Computed values

Within PBEsol, a neutral antimony vacancy (next to 1 Se and 5 Te) in a sheet of Sb₆SeTe₈ (pure-element reservoirs, 30-atom supercell) is found to have a formation energy of 1.49 eV.

Within vdW-DF2, Au substituting for Pd (site 2 of 3) in Sr2CaPd4Sb3 (C222) (1 in 12) is found to have a density of states within about 0.4 eV of the Fermi level of 0.438 states/eV per atom.

intermetallic Pt₆Ag₂Zn (Fmmm) was studied in PBEsol, where its formation energy equals -0.09 eV per atom.

A neutral zirconium vacancy in ordered Hf₀.₅Zr₀.₅As₀.₅P₀.₅ (P-3m1) (pure-element reservoirs, 32-atom supercell) was studied in HSE06 (remark: doubtful: it includes the strain energy of another functional's geometry), where its formation energy equals 4.21 eV.

ordered Mg₀.₅Zn₀.₅FePd₆ (I4/mmm) was studied in PBEsol, where its formation energy equals -0.24 eV per atom.

Ni2B (I4/mcm) was studied in HSE12s, where its density of states within about 0.4 eV of the Fermi level equals 0.355 states/eV per atom.

Within PBEsol+DMFT, a neutral tungsten vacancy in intermetallic Ta₃W₂Fe (P4/mmm) (supercell of 24 atoms) is found to have a largest lasting moment of a d shell in the paramagnet of 0.705 μB and a largest instantaneous moment of a d shell of 1.873 μB.

An isolated sheet of tin selenide (SnSe₅) (C2/m) (1-layer slab) was studied in HSE06+D3, where its calculated smallest direct gap equals 1.637 eV.

Cs₂PoI₆(111) (Fm-3m) (film 13.5 angstroms in thickness) was studied in LDA, where its electron affinity equals 4.49 eV.

ordered Mg₀.₅Zn₀.₅O(100) (P-4m2) (film 11.3 angstroms in thickness) was studied in SevenNet-l3i5+D3(BJ) (machine-learned potential), where its surface energy equals 1.41 J/m².

indium hafnium oxide (In₄Hf₃O₁₂) (P1) was studied in PBEsol (remark: doubtful), where its hole mass (harmonic mean over directions) equals 2.374 m_e.

A (11-20)-oriented surface of scandium hafnium nitride (ScHfN₂) (R-3m) (film 6.3 angstroms in thickness) was studied in r²SCAN+SOC (remark: doubtful), where its density of states within about 0.2 eV of the Fermi level equals 0.626 states/eV per atom.